Computed values

Task: estimate the PBE result for In4Al4NP7 (Cm).
Answer: volume 22.1 Å³ per atom

Task: estimate the PBE result for MgHfSi2O7 (C2).
Answer: lattice constant a 6.578 Å, lattice constant b 8.512 Å, lattice constant c 4.761 Å, density 4.757 g/cm³, mean distance to the nearest neighbour 1.717 Å and β of the conventional cell 103.7 °

Task: estimate the r²SCAN result for MgNiFe4O8 (R3m) (biaxially strained by -0.8% in the (0001) plane) (remark: not the ground state).
Answer: volume 10.6 Å³ per atom

Q: What does PBE give for AgBiO2 (C2/c)?
A: The mean distance from the Ag site to its 6 nearest neighbours is 2.742 Å.

Task: estimate the WC result for YScV2O6 (P-3m1) (non-spin-polarized).
Answer: density of states within about 0.2 eV of the Fermi level 0.900 states/eV per atom

Task: estimate the vdW-DF-cx result for CsRbGe2Br6 (P4/mmm) (in the unit cell of CsRbSn2Br6).
Answer: computed band gap 0.93 eV

Q: What does PBEsol give for W4GaAlC2 (P-6m2) (under uniaxial strain of -0.5% in the [0001] direction)?
A: The lattice constant a is 3.010 Å, the lattice constant c is 13.34 Å, the density is 13.58 g/cm³, the mean distance to the nearest neighbour is 2.273 Å, the shortest distance from W to its first shell of neighbours is 2.113 Å and the longest distance from W to its first shell of neighbours is 2.114 Å.

Task: estimate the PBE result for MgIrAs2 (R3m).
Answer: density 6.351 g/cm³, mean distance to the nearest neighbour 2.425 Å, lattice constant a 4.065 Å, lattice constant c 20.09 Å and mean distance from the As site to its first shell of neighbours 2.475 Å

Q: What does PBE+D3(BJ) give for Ga2PN (P-4m2)?
A: The computed smallest direct gap is 0.492 eV.

Q: What does PBEsol give for MnBiS2Cl (C2/m) (biaxially strained by +1% in the (001) plane)?
A: The lattice constant a is 12.37 Å, the lattice constant b is 3.873 Å, the lattice constant c is 9.111 Å, the density is 5.529 g/cm³, the mean distance to the nearest neighbour is 2.544 Å and the shortest distance from Bi to its first shell of neighbours is 2.629 Å.

Q: What does revTPSS give for a free-standing 2D crystal of ordered W0.5Mo0.5Se2 (biaxially strained in plane by +4%)?
A: The electron affinity is 4.41 eV.

Task: estimate the PBEsol result for Rb2AuCuO2 (C2/m) (remark: doubtful).
Answer: hole mass (harmonic mean over directions) 0.554 m_e